{"formula": "Al0.25Ga0.75N with Si3N4 films on its polar faces", "case": "Si atom (bonded to 3 N at 1.74 to 1.82 Å and 1 Si at 2.44 Å; 1.8 Å from the defect's centre; 4.6 Å into the amorphous Si3N4 from the interface at the metal face (0001) of Al0.25Ga0.75N) at an N vacancy (charge +1; 5.3 Å into the amorphous Si3N4 from the interface at the N face (000-1) of Al0.25Ga0.75N) in a stack", "xc": "DFT-HSE06", "remark": "one small model of the interface; includes a wider rearrangement of the stack", "ground-state IAO charge of Si [e]": 1.05}
{"formula": "GaN(0001) at an Cl coverage of 3/4 relative to the outermost Ga atoms", "case": "one impact of a neutral 25 eV Kr atom, incident along the normal, on a line that passes 1.42 Å from Cl 1.8 Å above the top and 0.16 Å from Ga 0.1 Å below the top, slab at 0 K, depths below the host's highest atom, negative above it", "xc": "r2SCAN molecular dynamics", "remark": "one trajectory, not a mean", "r(projectile–nearest atom) at t = 1.3 fs [Å]": 3.79, "r(projectile–nearest atom) at t = 9.8 fs [Å]": 3.20, "r(projectile–nearest atom) at t = 18.4 fs [Å]": 2.65, "r(projectile–nearest atom) at t = 27.1 fs [Å]": 2.22, "r(projectile–nearest atom) at t = 38.2 fs [Å]": 2.16, "r(projectile–nearest atom) at t = 51.4 fs [Å]": 2.23}
{"formula": "amorphous InGaZnO4 with a surface OH density of 6.9 nm⁻²", "case": "those unreacted O-H bonds that were held in place (5 per cell) around the step O-Si(SiCl3)Cl2* + H2O → O-Si(SiCl3)Cl(OH)* + HCl (earlier: Si2Cl6 binds at O-H and loses Cl as HCl; SiCl3 = trichlorosilyl), 1.2 nm² cell", "xc": "finite-field PBEsol", "remark": "not checked against measurements; one small patch, and a learned potential made the glass; another conformer than in r2SCAN+rVV10; each bond is taken as a local mode", "integrated molar absorption coefficient summed over their IR stretching bands (before the step, field normal to the surface) [km/mol]": 102}
{"formula": "bare monoclinic HfO2(001)", "case": "surface Hf atom (bonded to 5 O, and to N of the adsorbate; 0.8 Å below the adsorbate-free surface's top heavy atom) beside intact adsorbed NH3, coverage 0.95 per nm²", "xc": "r2SCAN ΔSCF on r2SCAN+rVV10 geometries", "remark": "its lab check passed, but had no case like this; the surface is metastable, as it has a lower form; less sure for a transition metal in a compound", "Hf 4f7/2 binding energy shift relative to the substrate peak [eV]": 0.02, "initial-state Hf 4f7/2 chemical shift referenced to the substrate signal [eV]": -0.16, "Hf 4f7/2 final-state shift vs. the substrate line [eV]": 0.18}
{"formula": "Ru(C2H5)Cl3* → Ru(C2H4)Cl3* + H* on Al/Ru-terminated RuAl(110)", "xc": "rev-vdW-DF2", "remark": "this method puts whole depositions too far uphill", "reaction energy relative to isolated adsorbed species, without coadsorbate interactions [eV]": -0.26}
{"formula": "Ga diffusion in fcc Cu (bulk)", "xc": "DFT-r2SCAN", "remark": "this method missed its lab check", "ΔE_sub of Ga relative to the most stable Ga state there [eV]": 0.00, "energy of the Ga_Cu–V_Cu pair relative to the most stable Ga state there [eV]": 1.04}
{"formula": "V_O defect in the vicinity of the interface between a-Al2O3 and the (001) surface of SnO", "case": "0.8 Å into the amorphous Al2O3 from interface 2, at a site bonded to 2 Al, Fermi level at the VBM of SnO, against O2 molecules", "xc": "HISS", "remark": "one site in one model; includes a wider rearrangement of the stack; not converged with the cell's size; a lower structure may be missing; not checked against measurements", "E_form(q = +2) [eV]": 5.93}
{"formula": "zircon-type hafnium orthosilicate", "case": "nitrogen replacing oxygen neighboring phosphorus replacing silicon, charge -1, spin 1/2, about C1 symmetry", "xc": "r2SCAN on HSE06 geometries", "remark": "this charge is never the stable one", "sum of Hf atomic spin populations [electrons]": 0.72, "sum of N atomic spin populations [electrons]": 0.00, "sum of O atomic spin populations [electrons]": 0.24, "sum of P atomic spin populations [electrons]": 0.01, "sum of Si atomic spin populations [electrons]": 0.03}
{"formula": "interstitial H near the interface of Al2O3 on In0.5Ga0.5As(110)", "case": "0.1 Å into the In0.5Ga0.5As from interface 2, the lower (110) face of In0.5Ga0.5As against Al2O3, bonded to 1 As at charge +1, bonded to 1 Ga at charge -1", "xc": "DFT-HSE06", "remark": "one site in one model; its depth differs with its charge", "spin-only total magnetic moment of the supercell, charge state +1 [Bohr magnetons]": 0.00, "d(H–As), shortest bond of the H atom, q = +1 [Å]": 1.542, "net atomic charge on the H atom from IAO population analysis, charge state +1 [e]": -0.01}
{"formula": "hydroxylated α-Al2O3(0001) surface with 15.3 bridging OH groups per nm²", "case": "band of the rock of CH3 bonded to Si (mixed with the bend of OH bonded to two Al; the highest in wavenumber of 3 such; 3 modes per cell) at the reacting site before the step O-SiMe3* + ZnEt2 → O-ZnEt* + SiMe3Et (earlier: SiMe3(NMe2) binds at O-H and loses NMe2 as HNMe2), 1.4 nm² cell", "xc": "r2SCAN+rVV10", "remark": "not checked against measurements", "out-of-plane IR intensity per cell [km/mol]": 8.4}
{"formula": "amorphous Ga-Zn-O with Ga:Zn = 1:1", "case": "O atom (bonded to 2 Ga and 1 Zn; 2.93 Å from the defect) at an O vacancy (charge 0; the missing O was bonded to 2 Ga and 1 Zn; nearest metals Ga at 1.5 Å, Ga at 1.7 Å, Zn at 2.5 Å, Ga at 3.5 Å and Ga at 3.8 Å)", "xc": "DFT-r2SCAN", "remark": "not checked against measurements; a learned potential made the glass; with the core hole its sign may differ", "initial-state O 1s core-level shift (CLS) from the mean O binding energy in the defect-free film [eV]": 0.32, "change in the atom's initial-state O 1s binding energy on introducing the defect [eV]": 0.40}
{"formula": "beta-Si3N4", "sg": "P63/m", "case": "Tc on Si's site, charge +2, spin 1/2, about Cs symmetry", "xc": "r2SCAN on HSE06 geometries", "sum of N atomic spin populations [electrons]": 0.27, "sum of Si atomic spin populations [electrons]": 0.06, "sum of Tc atomic spin populations [electrons]": 0.67}
{"formula": "CHOH(a) → CH(a) + OH(a) at the Al-terminated Ni2Al3(10-11) surface", "xc": "optB88-vdW//rev-vdW-DF2", "remark": "not checked against measurements", "reaction energy relative to isolated adsorbed species, without coadsorbate interactions [eV]": -2.81}
{"formula": "amorphous Ga2O3", "case": "O atom (neighbours Ga at 1.82 Å (which has 4 O), Ga at 1.86 Å (4 O), Ga at 2.13 Å (5 O)), defect-free, quenched sample 6, rearranged to a lower form, 1 eV broadening, energy scale calibrated to ZnO's measured peak", "xc": "r2SCAN with a full core hole", "remark": "not checked against measurements; a learned potential made the glass", "O K-edge XAS peak cross-section (1st of 2 peaks) [Mb]": 0.98, "peak absorption cross section at the oxygen K edge (2nd peak out of 2) [Mb]": 0.77}
{"formula": "Si2H6/TaSi2(10-12) (Si-terminated, Si precoverage 11.8 nm⁻²)", "case": "1.53 nm² cell", "xc": "RPBE//rev-vdW-DF2", "remark": "the same calculation in rev-vdW-DF2 missed its lab check on clean surfaces", "adsorption energy E_ads (negative = bound) [eV]": 0.28}
{"formula": "pristine (110) surface of rutile TiO2", "case": "ordered monolayer of the sulfonic acid C4H10O3S (R-SO3H → RSO3* + H*, R = butyl, H* on a surface anion)", "xc": "optB88-vdW on rev-vdW-DF2 geometries", "remark": "this kind of calculation missed its lab check; sensitive to the slab's thickness; at one density or more, not every molecule is bonded to the surface; at one density or more, protons moved, so the layer isn't quite the equation's product", "grafting density σ with minimum energy per molecule (σ = 2.61, 3.49 or 5.23) [molecules/nm²]": 2.61}
{"formula": "amorphous Ga-Zn-O with Ga:Zn = 1:2", "case": "O atom (bonded to 1 Ga and 3 Zn; 3.90 Å from the defect) at interstitial H (charge -1; as a hydroxyl; nearest metals Zn at 2.5 Å, Ga at 2.5 Å, Zn at 2.6 Å, Zn at 2.7 Å and Zn at 3.0 Å)", "xc": "DFT-r2SCAN", "remark": "not checked against measurements; a learned potential made the glass; metals trap two of the electrons, and in HSE06 such forms are almost never as stable as charge +1; includes a lasting rearrangement of the glass; without the cell's charged background, about 0.2 eV higher per unit of positive charge; with the core hole its sign may differ", "initial-state O 1s core-level shift (CLS) from the mean O binding energy in the defect-free film [eV]": -0.12, "change in the atom's initial-state O 1s binding energy on introducing the defect [eV]": 0.01}
{"formula": "Nb substituting for one Al atom in the outermost atomic layer of Al-terminated NiAl(100)", "xc": "RPBE on rescaled rev-vdW-DF2 geometries", "remark": "the same calculation in rev-vdW-DF2 missed its lab check on pure metals", "impurity segregation energy, E(this site) − E(same site type 5.7 Å deep) [eV]": -0.41}
{"formula": "cubic yttrium(III) oxide", "case": "nitrogen replacing oxygen neighboring silicon replacing yttrium, charge +3, spin 1/2, on the Y site with 6 O at a mean 2.28 Å, about C1 symmetry, nucleus: O with 3 Y at 2.17 to 2.19 Å, 2.99 Å from the atom with the most spin", "xc": "PBEsol on HSE06 geometries", "isotropic ¹⁷O hyperfine constant A_iso [MHz]": -5.85, "¹⁷O dipolar hyperfine coupling T (A∥ = a_iso + 2T) [MHz]": -5.99, "¹⁷O nuclear quadrupole coupling e²Qq/h [MHz]": 1.09, "Voronoi atomic spin population ρ [electrons]": 0.039}
{"formula": "aqueous conversion of [Ce(SO4)(H2O)7]²⁺ (tricapped trigonal prismatic, singlet, ligand bound by 2 sulfuryl O) to [Ce(SO4)(H2O)7]²⁺ (square antiprismatic, singlet, ligand bound by 1 sulfuryl O)", "case": "ligand, in any protonation state: sulfate", "xc": "r2SCAN-D4/SMD//B3LYP-D4 with no outer waters", "remark": "not checked against measurements", "standard Gibbs free energy change at 25 °C [kJ mol⁻¹]": 1.2}
{"formula": "Au atom dissolved interstitially in amorphous Si2N2O", "case": "charge 0, mean over cells' lowest sites", "xc": "r2SCAN+rVV10 on r2SCAN geometries", "remark": "not checked against measurements; a learned potential made the glass; charge or spin leaves the guest in some cells", "solution energy referenced to bulk Au [eV]": 2.33, "solution energy (atomic Au reference) [eV]": -1.49}
{"formula": "the aqueous cleavage of the Si-Si bond of SiH3-SiH3 (a cluster model of silicon) by water", "case": "6 further explicit waters, in pure water, associative path", "xc": "ωB97M-V/SMD//B3LYP-D4", "remark": "this method missed its lab check", "gas-phase electronic contribution to the activation free energy at 25 °C [kJ mol⁻¹]": 118.8, "ΔΔG‡_solv (continuum model, 25 °C) [kJ mol⁻¹]": -46.1, "ΔZPE‡ at 25 °C [kJ mol⁻¹]": 3.5, "thermal enthalpy term in the activation free energy at 25 °C [kJ mol⁻¹]": -2.6, "-TΔS term in the Gibbs free energy barrier at 25 °C [kJ mol⁻¹]": 46.4}
{"formula": "amorphous multicomponent oxide with In, Ga and Zn cations in a mole ratio of 1:3:6", "case": "Zn atom (neighbours O at 1.93, 2.03 and 2.32 Å; H at 1.62 Å; nearest metal Zn at 2.79 Å; 1.62 Å from the defect) at interstitial H (charge -1; as H on metal; nearest metals Zn at 1.6 Å, Zn at 1.8 Å, Ga at 2.5 Å, Zn at 3.1 Å and Zn at 3.3 Å)", "xc": "DFT-r2SCAN", "remark": "not checked against measurements; a learned potential made the glass; usually not the lowest form at this charge; without the cell's charged background, about 0.2 eV higher per unit of positive charge; with the core hole its sign may differ", "initial-state Zn 1s core-level shift (CLS) from the mean Zn binding energy in the defect-free film [eV]": 0.57, "change in the atom's initial-state Zn 1s binding energy on introducing the defect [eV]": 0.30}
{"formula": "tetragonal RuO2 (ruthenium oxide)", "sg": "No. 136", "case": "B bound to the O vacancy", "xc": "DFT-r2SCAN", "remark": "not checked against measurements; run without spin, though r2SCAN would give the crystal moments", "log₁₀(N_vac/N_host) for a trapped B fraction of 0.5 at T = 100 °C": -2.4, "log₁₀(N_vac/N_host) for a trapped B fraction of 0.5 at T = 400 °C": -1.7, "log₁₀(N_vac/N_host) for a trapped B fraction of 0.5 at T = 800 °C": -1.3}
{"formula": "clean Al(111)", "case": "ordered monolayer of the thiol C8H18S (R-SH → RS* + ½ H2, R = octyl), 4.84 molecules per nm², 1 per cell", "xc": "rev-vdW-DF2", "remark": "not checked against measurements; a thicker slab binds a little more weakly", "ΔE_rxn per molecule (vs uncoated surface + gas, negative if favourable) [eV]": -1.75, "monolayer formation energy per unit area from the uncoated surface and the gas (negative if favourable) [eV/nm²]": -8.4}
{"formula": "hexagonal NbB2 (niobium diboride)", "sg": "No. 191", "case": "osmium replacing niobium", "xc": "DFT-r2SCAN", "remark": "not checked against measurements; the ideal crystal is unstable in this method", "solution energy of Os relative to bulk Os and bulk Nb [eV]": 3.59}
{"formula": "cubic Ni3Si (trinickel silicide)", "sg": "No. 221", "case": "carbon in an interstitial position neighboring a nickel-site vacancy", "xc": "RPBE", "remark": "not checked against measurements", "E_f − E_f,min for C sites, Ni-rich limit bounded by zero native defect formation energy [eV]": 1.19, "E_f − E_f,min for C sites, Si-rich limit bounded by zero native defect formation energy [eV]": 0.65, "E_f − E_f,min for C sites at mid-range chemical potentials [eV]": 0.92}
{"formula": "interstitial C close to the interfaces between SiO2 and both polar basal faces of 4H-SiC (model 3)", "case": "0.6 Å into the amorphous SiO2 from interface 2, the C face, (000-1), of 4H-SiC against SiO2, bonded to 1 C + 1 O at charge +2, bonded to 1 C + 1 H + 1 O + 1 Si at charge -2", "xc": "DFT-HSE06", "remark": "one site in one model; a metastable level; includes a wider rearrangement of the stack; the defect moves or rebonds away from this site; this method missed its lab check", "(-1/-2) charge transition level above the VBM of 4H-SiC [eV]": 3.07, "EC − ε(-1/-2) of 4H-SiC [eV]": 0.06, "thermodynamic transition level ε(-1/-2) relative to the valence band maximum of amorphous SiO2 [eV]": 5.69, "depth of the (-1/-2) defect level below the conduction band edge of amorphous SiO2 [eV]": 1.78}
{"formula": "GaAlAs2:C (P-4m2, 12.5% of Al sites, [C] = 1.4×10²¹ cm⁻³)", "case": "ordered alloy, periodic array of neutral dopants, at the undoped r2SCAN lattice, no spin-orbit coupling", "xc": "LAK on r2SCAN geometries", "remark": "not checked against measurements", "valence-band shift ΔEv relative to the undoped crystal, aligned at the host cores [eV]": 0.019, "fraction of spectral weight preserved at the valence band edge [%]": 95, "C-projected weight of the valence-band edge [%]": 1.3, "valence band edge spin splitting (minority minus majority) [eV]": 0.031, "ΔE_CBM (doped minus undoped, host cores aligned) [eV]": -0.105, "retained spectral weight at the conduction band minimum (CBM) [%]": 88}
{"formula": "zinc-blende ZnSe", "sg": "F-43m", "case": "interstitial H, charge +1, atom: Se with 1 H at 1.48 Å and 3 Zn at 2.53 Å, 1.5 Å from the defect", "xc": "HSE06 ΔSCF on r2SCAN geometries", "remark": "such values missed their lab check, which had only other elements", "Se 3d core-level shift relative to the perfect crystal [eV]": 1.51}
{"formula": "AlN(10-10) fully covered with Al–NH2 and N–H groups (one adsorbate per top-layer Al or N)", "case": "band of the free N-H stretch of hydrogen-bonded NH2 bonded to Al (one mode per cell) at the reacting site before the step N-H* + N-Hf(NH2)3* → (N)2Hf(NH2)2* + NH3 (earlier: HfCl4 binds at N-H and loses Cl as HCl, then NH3 replaces the grafted group's Cl with NH2, releasing HCl (three times)), 0.9 nm² cell", "xc": "rev-vdW-DF2", "remark": "not checked against measurements", "out-of-plane IR intensity per cell [km/mol]": 0.0}
{"formula": "the aqueous cleavage of the Si-O bond of SiF-O at a corner of the prism Si6O9, on the edge between its two triangles, whose other corners bear H (a cluster model of SiO2) by HF", "case": "3 further explicit waters, etchant at 1 mol/L, associative path", "xc": "ωB97M-V/SMD//B3LYP-D4", "remark": "this method missed its lab check; in ωB97M-V/SMD it lies below a neighboring minimum, so is no barrier from that side", "free energy of the H-transfer transition state TS3 relative to the isolated reactants at 25 °C [kJ mol⁻¹]": 42.9}